Calculated properties

Within DFT (r2SCAN), Y7CdZr8N16 (space group P-1) is found to have a V/N of 13.1 Å³/atom.
TiNb12Sn3 (space group #47) (compare: mixture) was studied in DFT-PBEsol, where its volume V from the PBE functional revised for solids (PBEsol) equals 17.99 Å³/atom and its PBEsol formation energy equals -0.176 eV/atom.
the Y4In2O(10-1) surface (space group #11) was studied in r2SCAN+rVV10, where its WF equals 3.54 eV.
Ti3Sn7O20 (space group #65) was studied in an optimally tuned hybrid (PBE-based, with a spin-orbit correction), where its excess of the minimum direct energy gap over E_g as predicted by the optimally tuned hybrid equals 0.00 eV.
Nb3VMo3Ru (space group #47) (without spin polarization) was studied in DFT (r2SCAN), where its mass per unit volume equals 9.40 g/cm3, its atomization energy per atom equals 6.09 eV/atom and its density of states at the Fermi level equals 0.538 per eV per atom.
Sr3MgV12O32 (space group C2/m) was studied in r2SCAN+U, where its theoretical band gap equals 1.03 eV.
Within DFT (r2SCAN), ScIr7 (space group #225) is found to have a modulus of elasticity in shear of 200 GPa and a modulus of elasticity in tension of 498 GPa.
Fe3HfO8 (space group Immm) was studied in DFT (r2SCAN), where its E_f equals -1.93 eV/atom.
LiCuIn2Se4 (space group I-4) was studied in the study of doping limits (r2SCAN+rVV10, against HSE06's band edges), where its n-type pinning energy below the CBM equals 0.18 eV, its lowest Fermi level attainable by p-type doping, referenced to the VBM equals 0.21 eV and its minimum of the electron and hole doping limits equals 0.18 eV.
Within DFT (r2SCAN), the (110) surface of Zr2CoCuSn2 (space group I-42d) (remark: on (110), next to Co and Zr) is found to have a r2SCAN final-state (FS) energy of CH4 split into neighbouring adsorbates of -0.49 eV.
Within a search for surface states (r2SCAN), wolframite-type InVO4 (remark: may differ on a face or cut of like energy) is found to have a surface band gap (semilocal DFT) of 1.84 eV.
Within DFT (r2SCAN), Mo2Cr (space group #63) is found to have a V/N of 14.5 Å³/atom.
AgCd2GaS4 (space group #121) was studied in DD-RSH-CAM with spin-orbit coupling, where its theoretical band gap equals 2.68 eV. When AgCd2GaS4 (orthorhombic, Pmn21) is measured, the optical gap is 2.15 eV (300 K).
the Ag24Sb7CS32(11-1) surface (space group #8) was studied in DFT (r2SCAN), where its surface energy σ equals 0.28 J/m².
Within DFT-PBEsol, the Sc2OsRh(110) surface (space group #225) is found to have a surface energy σ of 2.16 J/m².
Ir2MnGa (space group Fm-3m) was studied in DFT (r2SCAN), where its mean energy for a set of vacant lattice sites equals 0.92 eV.
Within DFT (r2SCAN), LaMgNi2Ge2 (space group #164) is found to have a V/N of 17.6 Å³/atom.
Ba3NiIr2O9 (space group #194) was studied in DFT (r2SCAN), where its modulus of elasticity in shear equals 42 GPa and its modulus of elasticity in tension equals 113 GPa.
Within r2SCAN+D4, AlAsO3 (space group #148) is found to have a V/N of 12.4 Å³/atom.
Within HSE06 with spin-orbit coupling where it matters, over all directions, TlSrVO4 (space group P212121) is found to have an electron effective mass m* of 2.23 m_e.
TiIrZn (space group #164) was studied in DFT (r2SCAN), where its mass per unit volume equals 11.83 g/cm3, its atomization energy per atom equals 5.01 eV/atom and its density of states at the Fermi level equals 0.356 per eV per atom.
HgS2O7 (space group #2) was studied in DFT (r2SCAN), where its K_0 equals 16 GPa.
Within hybrid DFT (HSE06), Sr5Sn2N6 (space group C2/c) is found to have a V/N of 19.3 Å³/atom.
Within r2SCAN+U+rVV10, CuCdVO4 (space group #63) is found to have an E_f of -1.73 eV/atom.
BiZn8Sc15O32 (space group #166) was studied in hybrid DFT (HSE06), where its mass per unit volume equals 4.70 g/cm3 and its formation energy with respect to competing phases equals 59 meV/atom.
Within r2SCAN+rVV10, a Mg_i center in Cd7ZnTe8 (space group #216) is found to have a change in total cell magnetisation on addition of one magnesium atom of 0.00 μ_B.
Ho6CoSb2 (space group #189) was studied in DFT (r2SCAN), where its mass per unit volume equals 9.08 g/cm3, its formation energy with respect to competing phases equals 24 meV/atom and its density of states at the Fermi level equals 0.52 per eV per atom.
Interstitial Se in Ni2Sn (space group P63/mmc) was studied in DFT (r2SCAN), where its V(host + one Se atom) − V(host) equals 52.4 Å³ and its change in total cell magnetisation on addition of one selenium atom equals 0.00 μ_B.
The (001) surface of CaNi2As2 (space group I4/mmm) was studied in RPBE, where its RPBE E_ad(CO) equals -0.55 eV.
Within r2SCAN+rVV10, La4Sb3O4 (space group Amm2) is found to have an E_f of -2.72 eV/atom.
Within vdW-DF3-opt2, CsRhP (space group #129) is found to have an E_f of -0.65 eV/atom.
TmCrO4 (space group #141) was studied in hybrid DFT (HSE06), where its mass per unit volume equals 6.24 g/cm3 and its formation energy with respect to competing phases equals 3 meV/atom.